DFT results

Within PBEsol, Reuss's bound at 300 K, cubic Co2BeSi [Fm-3m] is found to have a Reuss bulk modulus at 300 K by PBEsol of 234.7 GPa. Within PBEsol, Reuss's bound at 300 K, hexagonal Tl2YCuTe3 [P63/mmc] is found to have a Reuss bulk modulus at 300 K by PBEsol of 35.5 GPa. orthorhombic BeSiO3 [Aem2] was studied in PBEsol, Reuss's bound at 300 K, where its Reuss bulk modulus at 300 K by PBEsol equals 80 GPa. Within PBEsol, Reuss's bound at 300 K, TbAgO2 [R-3m] is found to have a Reuss bulk modulus at 300 K by PBEsol of 113.5 GPa. scheelite-type HfGeO4 was studied in PBEsol, Reuss's bound at 300 K, where its Reuss bulk modulus at 300 K by PBEsol equals 221.3 GPa. Measurements on it find a bulk modulus of 242 GPa. Lu2Se3 [Fddd] was studied in PBEsol, Reuss's bound at 300 K, where its Reuss bulk modulus at 300 K by PBEsol equals 44.2 GPa. rhombohedral Ta3C2N [R-3m] was studied in PBEsol, Reuss's bound at 300 K, where its Reuss bulk modulus at 300 K by PBEsol equals 335.3 GPa. cubic Sc4Pt7Ga6 [Im-3m] was studied in PBEsol, Reuss's bound at 300 K, where its Reuss bulk modulus at 300 K by PBEsol equals 155 GPa. orthorhombic KGaO2 [P212121] was studied in PBEsol, Reuss's bound at 300 K, where its Reuss bulk modulus at 300 K by PBEsol equals 56 GPa. Within PBEsol, Reuss's bound at 300 K, cubic Tl3TaSe4 [I-43m] is found to have a Reuss bulk modulus at 300 K by PBEsol of 21.9 GPa. rhombohedral Al2SiCN2 [R3m] was studied in PBEsol, Reuss's bound at 300 K, where its Reuss bulk modulus at 300 K by PBEsol equals 200.5 GPa. Within PBEsol, Reuss's bound at 300 K, tetragonal Ag2AuIn5Bi [I-4m2] is found to have a Reuss bulk modulus at 300 K by PBEsol of 57.5 GPa. CsBaBi [P63/mmc] was studied in PBEsol, Reuss's bound at 300 K, where its Reuss bulk modulus at 300 K by PBEsol equals 18.8 GPa. Cs6HgBiF2 [Fm-3m] was studied in PBEsol, Reuss's bound at 300 K, where its Reuss bulk modulus at 300 K by PBEsol equals 11 GPa. Within PBEsol, Reuss's bound at 300 K, zircon-type ScPO4 [I41/amd] is found to have a Reuss bulk modulus at 300 K by PBEsol of 150 GPa. Within PBEsol, Reuss's bound at 300 K, rhombohedral Ca2Zn2HfN4 [R-3m] is found to have a Reuss bulk modulus at 300 K by PBEsol of 146.3 GPa.